Computed values

## NiNTe in P21/c
r2SCAN+rVV10 results
elastic tensor component C11: 15.6 GPa
elastic tensor component C12: 5.7 GPa
elastic tensor component C13: 7.9 GPa
elastic tensor component C22: 58.7 GPa
elastic tensor component C23: 17.3 GPa
elastic tensor component C33: 45.7 GPa

## Na2Tl3I3Br2 in I4/mmm
r2SCAN+rVV10 results
heat of formation: -1.05 eV/atom

## CaEuTe2 in R-3m
r2SCAN+rVV10 results
average volume per atom: 33.3 A^3/atom

## LuRhF6 in Fm-3m
r²SCAN results
splitting of the top two valence bands: 0.00 eV

## Zr2NiGe2 in C2/m
r²SCAN results
ωp: 2.62 eV
rms Fermi velocity ⟨v_F²⟩^(1/2): 2.62 ×10⁵ m/s
product of resistivity and mean free path: 23.9 ×10⁻¹⁶ Ω m²
lowest plasma frequency ωp: 2.50 eV
maximum plasma frequency: 2.78 eV
ρ0λ along the best axis: 22.0 ×10⁻¹⁶ Ω m²

## Sm3Ti3O8Se2 in P21/m
r2SCAN+U results
hole effective mass along the a axis: 5.7 m_e

## RbMnF4·H2O in C2/c
r2SCAN+U results
band gap pressure coefficient: -68.4 meV/GPa
calculated change in band gap per unit volumetric strain: 1.55 eV
volume dependence of the magnetic moment, ∂ln m/∂ln V: 0.08
bulk modulus B: 22.6 GPa

## K2LiIrF6 in Fm-3m
r2SCAN shifted to the HSE06 gap results
direct optical absorption onset E_onset at 10 μm⁻¹: 8.74 eV
optical absorption coefficient for vertical transitions at a wavelength of 589 nm: 0.00 per μm
limiting efficiency of a 0.5-micrometre-thick solar cell based on the direct absorption spectrum: 0.0 %